transition-state theory on HSE06-D3(BJ)//r2SCAN+rVV10 gives tetrakis(ethylmethylamido)hafnium adsorbed on a full inhibitor layer of butylphosphonic acid (bound by BuPO3H2 + OH* → PC4H10O3* + H2O; 3.4 per nm²), less one molecule per cell, on amorphous SiO₂ surface bearing 4.1 OH groups per nm² (simulation cell cross-section 1.45 nm²) (remark: not checked against measurements; one patch of a glass that a learned potential made; the slab has a lower form; with estimated vibrations) an activation energy of non-dissociative desorption at 250 °C (Arrhenius) of 1.48 eV, a log10 k_des (k_des in s⁻¹) for desorption of the intact molecule at 150 °C of 7.1, a log10 k_des (k_des in s⁻¹) for desorption of the intact molecule at 250 °C of 10.5 and a log10 k_des (k_des in s⁻¹) for desorption of the intact molecule at 350 °C of 12.8.